When Ga_i⁰ in In3GaTe2Se2 (space group #156) (periodic cell with 32 atoms) is calculated with r2SCAN+D3(BJ), the maximum host-atom displacement is 0.178 Å.

We ran DFT (PBEsol) on As_i⁰ in Al2AsSb (space group #156) (periodic cell with 48 atoms) and found that its maximum host-atom displacement is 2.290 Å.